Simulation summary

We ran PBE on the orthorhombic ZrPtSi (010) surface [Pnma, orthorhombic] (5.9 Å thick film) and found that its average distance from each atom to its closest neighbor is 2.551 Å, its height difference between the highest and lowest nuclei in the film is 4.226 Å and its minimum interatomic distance is 2.370 Å. When the trigonal ZnFeTe2 (11-20) surface [P-3m1, trigonal] (8.3 Å thick film) is calculated with PBEsol (remark: doubtful), the average distance from each atom to its closest neighbor is 2.519 Å, the height difference between the highest and lowest nuclei in the film is 6.653 Å and the minimum interatomic distance is 2.457 Å. When a 2D sheet of hexagonal GaS [P63mc, hexagonal] (2 ML) is calculated with PBE0@PBE, the EA is 3.3 eV. When the orthorhombic Ag2S (010) surface [Cmcm, orthorhombic] (13.9 Å thick film) is calculated with r2SCAN, the ionisation energy is 6.1 eV. We ran PBEsol on the (110) surface of Ti2PtAu [P4/mmm] (6.0 Å film) and found that its workfunction is 4.3 eV. We ran r2SCAN on the tetragonal Ga2AlSb3 (100) surface [I-4m2, tetragonal] (4.4 Å thick film) and found that its ionisation energy is 5.2 eV. When InSb-I is calculated with r2SCAN, the cell parameter a is 6.558 Å, the density is 5.571 g/cm³, the average distance from each atom to its closest neighbor is 2.840 Å and the mean interatomic distance between indium and its 4 nearest neighbouring atoms is 2.840 Å. As measured, InSb (F-43m) has a = 6.48 Å (300 K) and a density of 5.775 g/cm³ (cubic, 300 K). We ran vdW-DF-cx on a 2D sheet of ordered HfSe1.5S0.5 (remark: doubtful: it includes the strain energy of another functional's geometry) and found that its heat of formation is -1.4 eV atom⁻¹. We ran r2SCAN+D3(BJ) on a 2D sheet of monoclinic NbMoS4 [Cm, monoclinic] (2 ML) and found that its average distance from each atom to its closest neighbor is 2.419 Å, its vertical distance between the top and bottom atoms is 9.144 Å and its average spacing between adjacent layers is 6.026 Å. When orthorhombic TiGe2O6 [C222, orthorhombic] is calculated with rigid-ion Morse (force field), the V/N is 18 A^3/atom. When the L12 Pd3Fe (111) surface [Pm-3m, cubic] (4.4 Å thick film) is calculated with PBEsol, the surface energy σ is 1.7 J/m². When Pb substituting for In in a sheet of InGaSe3 (25% Pb) is calculated with PBE, the electronic DOS in a window of about ±0.4 eV centered on the Fermi energy is 0.135 states/eV per atom. We ran PBE on the monoclinic LiSrSbS3 (010) surface [P21/c, monoclinic] (12.4 Å thick film) and found that its EA is 3.8 eV. When substitutional Ga on the Sn site (4-fold site) in monoclinic ordered SnSi1.5Ge1.5C [Cm, monoclinic] (site fraction 1/6) is calculated with r2SCAN, the electronic DOS in a window of about ±0.4 eV centered on the Fermi energy is 0.110 states/eV per atom. We ran RPBE on the orthorhombic CoAuGeSi (100) surface [Pmn21, orthorhombic] (5.4 Å thick film) (remark: doubtful: it includes the strain energy of another functional's geometry) and found that its surface energy σ is 1.1 J/m². When a neutral Pt-on-Co antisite in L10 CoPt [P4/mmm] (32-atom cell, Co-rich) is calculated with PBEsol, the formation energy is 0.4 eV.